ordered SrHf0.5Zr0.5O3 (space group P4/mmm)
functional: r²SCAN
unit cell dimension a: 4.132 angstrom
c-axis lattice parameter: 8.267 angstrom
crystallographic density Dx: 6.363 g/cm3
mean NN distance: 2.233 angstrom

NaMgSb (space group P4/nmm)
functional: r²SCAN
calculated Eg (direct): 1.641 eV

MnBO3 (space group R-3)
functional: LAK
magnetic moment: 0.2 μB per atom

SnSi3CGe3 (space group Pmm2)
functional: r²SCAN
V/N: 19 Å^3/atom

MoO2Se (space group P4/mmm), at 15 GPa
functional: GGA-PBEsol
calculated E_gap: 0.0 eV

MnCoNi6 (space group Pmm2), -1% uniaxial strain parallel to [010]
functional: GGA-PBEsol
unit cell dimension a: 4.016 angstrom
lattice constant b: 4.886 angstrom
c-axis lattice parameter: 4.305 angstrom
crystallographic density Dx: 9.161 g/cm3
mean NN distance: 2.424 angstrom
shortest bond length from Ni to its first coordination sphere: 2.394 angstrom

MoReSn2S8 (space group P3m1)
functional: PBE+D3(BJ)
V/N: 20 Å^3/atom

Ba2TiTaO6 (space group P4/mmm)
functional: SevenNet-0 (machine-learned potential)
V/N: 14 Å^3/atom

MnFeNiO4 (space group Imma)
functional: r²SCAN
largest local spin magnetic moment μ_spin: 3.910 μB

Ba2ZrTiO6 (space group Fm-3m), -1.5% uniaxial strain along [110]
functional: rigid-ion Morse (force field)
V/N: 14 Å^3/atom

WTe2 (space group Pa-3)
functional: PET-MAD-S 1.6 (machine-learned potential)
remark: doubtful: it includes the strain energy of another functional's geometry
enthalpy of formation: 0.4 eV/atom
lab value: WTe2 (Pmn21): formation enthalpy = -0.131 eV/atom (single crystal, 298.15 K, fluorine combustion calorimetry)

ordered Ta0.25Nb0.75Co3 (space group Pmm2)
functional: GGA-PBE
calculated E_gap: 0.0 eV